Calculated properties

cesium yttrium telluride CsY3Te4 (R-3m, rhombohedral) by r2SCAN+rVV10 → decomposition energy ΔE_d (compound minus competing phases) 19 meV atom⁻¹, N(E_F) 0.41 per eV per atom
Rb2BaSiO4 (P213, cubic) by r2SCAN → decomposition energy ΔE_d (compound minus competing phases) -7 meV atom⁻¹
GdMg11FeSi11O36 (Pm) by r2SCAN → decomposition energy ΔE_d (compound minus competing phases) 267 meV atom⁻¹
Cs5As3O10 (P41212, tetragonal) by r2SCAN+rVV10 → decomposition energy ΔE_d (compound minus competing phases) -17 meV atom⁻¹
K8Ag8Mg8HfSn7O32 (P1) by r2SCAN+rVV10 → decomposition energy ΔE_d (compound minus competing phases) 14 meV atom⁻¹, cohesive energy (E_coh) 4.59 eV/atom
CsKYSc8Zr5N16 (P2/m, monoclinic) by r2SCAN → decomposition energy ΔE_d (compound minus competing phases) 35 meV atom⁻¹, N(E_F) 0.06 per eV per atom
Lu15TaW7TcO48 (P1, triclinic) by r2SCAN → decomposition energy ΔE_d (compound minus competing phases) 18 meV atom⁻¹
potassium mercury thallium telluride K7Hg4TlTe4 (P-43m, cubic) by r2SCAN+rVV10 (remark: with spin-orbit coupling) → decomposition energy ΔE_d (compound minus competing phases) 31 meV atom⁻¹
K12(AsO5)(AsO4)3 (P1, triclinic) by r2SCAN+rVV10 → decomposition energy ΔE_d (compound minus competing phases) 43 meV atom⁻¹, cohesive energy (E_coh) 4.00 eV/atom
Cr8PaTiSn7As7O48 (C2, monoclinic) by r2SCAN+U → decomposition energy ΔE_d (compound minus competing phases) 44 meV atom⁻¹
beta-SnWO4 by r2SCAN (remark: with spin-orbit coupling) → decomposition energy ΔE_d (compound minus competing phases) 32 meV atom⁻¹
Li-La-Pt-In compound Li3LaPt2In2 (R-3m, rhombohedral) by r2SCAN → decomposition energy ΔE_d (compound minus competing phases) 44 meV atom⁻¹, N(E_F) 0.53 per eV per atom
SrPrAlO4 (I4mm) by r2SCAN → decomposition energy ΔE_d (compound minus competing phases) -17 meV atom⁻¹
La5Cu3GaSi4BrF (R3m, rhombohedral) by r2SCAN+rVV10 → decomposition energy ΔE_d (compound minus competing phases) 34 meV atom⁻¹, cohesive energy (E_coh) 5.06 eV/atom, N(E_F) 0.49 per eV per atom
Cr2MnGeC6Te2 (P3m1, trigonal) by r2SCAN → decomposition energy ΔE_d (compound minus competing phases) 78 meV atom⁻¹, N(E_F) 0.24 per eV per atom
hafnium nitride Hf3N4 (R-3m, rhombohedral) by r2SCAN → decomposition energy ΔE_d (compound minus competing phases) 64 meV atom⁻¹
Ge7V3O20 (Cmmm, orthorhombic) by r2SCAN+U → decomposition energy ΔE_d (compound minus competing phases) 6 meV atom⁻¹
Ti33Ge2Si13 (F222, orthorhombic) by r2SCAN → decomposition energy ΔE_d (compound minus competing phases) 39 meV atom⁻¹, N(E_F) 0.55 per eV per atom
NaRhSi2O6 (C2/c, monoclinic) by r2SCAN → decomposition energy ΔE_d (compound minus competing phases) 11 meV atom⁻¹
beryllium thorium nitride Be4ThN4 (Cmmm, orthorhombic) by r2SCAN → decomposition energy ΔE_d (compound minus competing phases) 50 meV atom⁻¹
LiCa4B3N6 (Im-3m, cubic) by r2SCAN → decomposition energy ΔE_d (compound minus competing phases) -41 meV atom⁻¹
Ag24(AsO4)7(PO4) (R3, rhombohedral) by HSE06 → decomposition energy ΔE_d (compound minus competing phases) 5 meV atom⁻¹
LaMoSbO6 (P21/m, monoclinic) by r2SCAN → decomposition energy ΔE_d (compound minus competing phases) 40 meV atom⁻¹
protactinium manganese germanide PaMnGe (Pnma, orthorhombic) by r2SCAN → decomposition energy ΔE_d (compound minus competing phases) -28 meV atom⁻¹, N(E_F) 0.67 per eV per atom